Relaxed structures from a DFT study of Ar on Rh's site at the 1/2⟨110⟩ edge dislocation in Rh (Fm-3m)

They can include metastable forms and reference structures, such as a clean host or a free molecule. Learned potentials proposed many of the starting structures, and made any amorphous part.

The defect in the perfect supercell (ArRh287), relaxed in PBEsol with the first 48 atoms held:
288
Lattice="21.3903 0 0 10.6951 19.6482 0 0 0 9.2623" pbc="T T T"
Rh 5.348 6.549 0
Rh 8.021 6.549 0
Rh 10.695 6.549 0
Rh 13.369 6.549 0
Rh 9.358 2.183 0.772
Rh 17.38 8.733 0.772
Rh 20.053 8.733 0.772
Rh 22.727 8.733 0.772
Rh 20.053 15.282 0.772
Rh 8.021 4.366 1.544
Rh 10.695 4.366 1.544
Rh 18.717 10.916 1.544
Rh 21.39 10.916 1.544
Rh 9.358 0 2.316
Rh 6.685 6.549 2.316
Rh 9.358 6.549 2.316
Rh 12.032 6.549 2.316
Rh 20.053 13.099 2.316
Rh 16.043 8.733 3.087
Rh 18.717 8.733 3.087
Rh 21.39 8.733 3.087
Rh 24.064 8.733 3.087
Rh 9.358 4.366 3.859
Rh 20.053 10.916 3.859
Rh 5.348 6.549 4.631
Rh 8.021 6.549 4.631
Rh 10.695 6.549 4.631
Rh 13.369 6.549 4.631
Rh 9.358 2.183 5.403
Rh 17.38 8.733 5.403
Rh 20.053 8.733 5.403
Rh 22.727 8.733 5.403
Rh 20.053 15.282 5.403
Rh 8.021 4.366 6.175
Rh 10.695 4.366 6.175
Rh 18.717 10.916 6.175
Rh 21.39 10.916 6.175
Rh 9.358 0 6.947
Rh 6.685 6.549 6.947
Rh 9.358 6.549 6.947
Rh 12.032 6.549 6.947
Rh 20.053 13.099 6.947
Rh 16.043 8.733 7.719
Rh 18.717 8.733 7.719
Rh 21.39 8.733 7.719
Rh 24.064 8.733 7.719
Rh 9.358 4.366 8.49
Rh 20.053 10.916 8.49
Rh 2.687 0.006 0.002
Rh 5.354 0.003 0.002
Rh 8.024 -0.001 0
Rh 10.693 -0.001 0
Rh 13.361 0.004 0.002
Rh 16.028 0.005 0.001
Rh 0.04 0.064 0.016
Rh 18.68 0.061 0.016
Rh 16.041 6.551 0
Rh 21.391 6.554 -0.001
Rh 24.066 6.552 0
Rh 8.018 13.083 0.003
Rh 10.698 13.084 0.004
Rh 13.372 13.096 0.002
Rh 16.044 13.098 0.001
Rh 18.718 13.099 0
Rh 21.389 13.098 -0.001
Rh 24.062 13.098 0
Rh 26.734 13.096 0.001
Rh 1.347 2.201 0.774
Rh 4.018 2.187 0.773
Rh 6.686 2.184 0.773
Rh 12.03 2.184 0.772
Rh 14.698 2.187 0.772
Rh 17.37 2.197 0.774
Rh 20.054 2.199 0.769
Rh 6.684 8.731 0.773
Rh 9.359 8.728 0.774
Rh 12.033 8.731 0.774
Rh 14.706 8.732 0.773
Rh 25.401 8.733 0.773
Rh 9.356 15.218 0.818
Rh 12.021 15.292 0.764
Rh 14.711 15.281 0.772
Rh 17.383 15.281 0.772
Rh 22.724 15.28 0.772
Rh 25.397 15.28 0.771
Rh 28.086 15.289 0.764
Rh 2.673 4.365 1.541
Rh 5.349 4.369 1.545
Rh 13.367 4.368 1.544
Rh 16.044 4.364 1.541
Rh 18.716 4.376 1.542
Rh 21.39 4.377 1.543
Rh 8.02 10.907 1.546
Rh 10.697 10.908 1.546
Rh 13.371 10.914 1.545
Rh 16.044 10.915 1.544
Rh 24.063 10.915 1.544
Rh 26.736 10.915 1.544
Rh 16.052 17.466 1.548
Rh 18.72 17.465 1.544
Rh 21.388 17.465 1.543
Rh 24.055 17.465 1.547
Rh 10.734 17.466 1.602
Rh 13.381 17.467 1.554
Rh 26.726 17.467 1.554
Rh 29.373 17.463 1.6
Rh 1.349 0.009 2.316
Rh 4.019 0.004 2.318
Rh 6.689 0.002 2.317
Rh 12.027 0.001 2.317
Rh 14.697 0.003 2.317
Rh 17.367 0.009 2.317
Rh 4.012 6.552 2.316
Rh 14.705 6.551 2.316
Rh 17.378 6.552 2.314
Rh 20.054 6.552 2.313
Rh 22.729 6.552 2.315
Rh 9.359 13.082 2.327
Rh 12.035 13.096 2.317
Rh 14.709 13.098 2.316
Rh 17.382 13.098 2.315
Rh 22.725 13.097 2.315
Rh 25.399 13.097 2.316
Rh 28.072 13.096 2.318
Rh 30.748 19.639 2.292
Rh 2.68 2.188 3.091
Rh 5.352 2.186 3.089
Rh 8.023 2.184 3.088
Rh 10.694 2.184 3.088
Rh 13.365 2.185 3.088
Rh 16.036 2.187 3.09
Rh 18.715 2.188 3.081
Rh 21.393 2.189 3.082
Rh 5.348 8.734 3.089
Rh 8.022 8.73 3.09
Rh 10.694 8.73 3.09
Rh 13.369 8.733 3.09
Rh 10.699 15.275 3.098
Rh 13.378 15.277 3.084
Rh 16.048 15.28 3.086
Rh 18.718 15.282 3.087
Rh 21.389 15.281 3.087
Rh 24.059 15.279 3.085
Rh 26.73 15.277 3.085
Rh 29.41 15.274 3.099
Rh 4.012 4.37 3.858
Rh 6.686 4.367 3.86
Rh 12.031 4.367 3.86
Rh 14.704 4.368 3.858
Rh 17.378 4.37 3.859
Rh 20.054 4.364 3.859
Rh 22.729 4.371 3.858
Rh 6.682 10.912 3.86
Rh 9.358 10.918 3.859
Rh 12.034 10.912 3.86
Rh 14.708 10.914 3.86
Rh 17.381 10.915 3.859
Rh 22.726 10.915 3.859
Rh 25.399 10.913 3.86
Rh 12.053 17.465 3.861
Rh 14.72 17.466 3.86
Rh 17.383 17.465 3.86
Rh 20.053 17.465 3.859
Rh 22.724 17.465 3.859
Rh 25.387 17.465 3.859
Rh 28.055 17.465 3.857
Rh 30.749 17.465 3.859
Rh 2.681 0.005 4.633
Rh 5.352 0.003 4.634
Rh 8.023 0.001 4.632
Rh 10.693 0 4.632
Rh 13.364 0.002 4.633
Rh 16.034 0.005 4.634
Rh 18.713 0.007 4.62
Rh 21.392 0.008 4.619
Rh 16.043 6.549 4.629
Rh 24.064 6.549 4.629
Rh 18.718 6.552 4.628
Rh 21.39 6.553 4.629
Rh 8.019 13.093 4.637
Rh 10.697 13.094 4.637
Rh 13.376 13.095 4.628
Rh 16.047 13.097 4.63
Rh 18.718 13.098 4.631
Rh 21.389 13.098 4.631
Rh 24.06 13.096 4.63
Rh 26.731 13.095 4.627
Rh 1.339 2.186 5.401
Rh 4.013 2.185 5.403
Rh 6.686 2.185 5.404
Rh 12.03 2.184 5.404
Rh 14.703 2.184 5.403
Rh 17.377 2.186 5.401
Rh 20.053 2.2 5.391
Rh 6.683 8.731 5.404
Rh 9.358 8.729 5.405
Rh 12.033 8.73 5.404
Rh 14.707 8.731 5.403
Rh 25.4 8.73 5.402
Rh 9.359 15.291 5.426
Rh 12.045 15.273 5.401
Rh 14.715 15.279 5.402
Rh 17.385 15.28 5.402
Rh 22.722 15.28 5.402
Rh 25.392 15.278 5.401
Rh 28.063 15.274 5.402
Rh 10.734 17.467 6.118
Rh 29.374 17.465 6.117
Rh 2.675 4.367 6.174
Rh 5.348 4.367 6.175
Rh 13.368 4.367 6.175
Rh 16.04 4.367 6.174
Rh 18.714 4.374 6.172
Rh 21.392 4.375 6.172
Rh 8.021 10.906 6.176
Rh 10.696 10.906 6.176
Rh 13.368 10.918 6.177
Rh 16.044 10.913 6.175
Rh 24.063 10.913 6.174
Rh 26.738 10.917 6.177
Rh 13.381 17.463 6.164
Rh 16.051 17.465 6.171
Rh 18.719 17.465 6.176
Rh 21.387 17.465 6.175
Rh 24.055 17.464 6.171
Rh 26.727 17.464 6.165
Rh 4.015 0.002 6.947
Rh 6.687 0.002 6.947
Rh 12.029 0.001 6.947
Rh 14.701 0.001 6.947
Rh 20.056 0.063 6.901
Rh 4.011 6.55 6.946
Rh 14.706 6.55 6.946
Rh 17.379 6.551 6.944
Rh 20.053 6.554 6.945
Rh 22.728 6.552 6.945
Rh 9.358 13.082 6.949
Rh 12.042 13.085 6.944
Rh 14.713 13.095 6.946
Rh 17.382 13.098 6.946
Rh 22.726 13.098 6.946
Rh 25.393 13.095 6.945
Rh 28.065 13.082 6.944
Rh 12.021 19.641 6.954
Rh 28.086 19.639 6.954
Rh 2.678 2.187 7.717
Rh 5.35 2.185 7.718
Rh 8.022 2.183 7.719
Rh 10.694 2.183 7.719
Rh 13.367 2.184 7.718
Rh 16.04 2.185 7.716
Rh 18.714 2.197 7.714
Rh 21.393 2.199 7.715
Rh 5.346 8.73 7.718
Rh 8.021 8.728 7.719
Rh 10.696 8.728 7.72
Rh 13.37 8.731 7.718
Rh 10.733 15.22 7.701
Rh 29.372 15.218 7.701
Rh 13.385 15.276 7.716
Rh 16.051 15.278 7.716
Rh 18.719 15.282 7.719
Rh 21.388 15.283 7.719
Rh 24.057 15.279 7.716
Rh 26.724 15.277 7.717
Rh 4.013 4.368 8.489
Rh 6.685 4.366 8.49
Rh 12.031 4.366 8.49
Rh 14.704 4.368 8.489
Rh 17.378 4.374 8.487
Rh 20.054 4.375 8.488
Rh 22.73 4.375 8.488
Rh 6.682 10.907 8.492
Rh 9.358 10.907 8.493
Rh 12.034 10.908 8.493
Rh 14.708 10.914 8.492
Rh 17.38 10.916 8.491
Rh 22.727 10.916 8.491
Rh 25.399 10.914 8.491
Rh 12.114 17.466 8.489
Rh 14.728 17.465 8.489
Rh 17.375 17.465 8.489
Rh 20.053 17.465 8.491
Rh 22.731 17.465 8.492
Rh 25.379 17.465 8.492
Rh 27.994 17.465 8.491
Ar 30.75 17.462 8.492
Rh 18.715 6.554 9.261
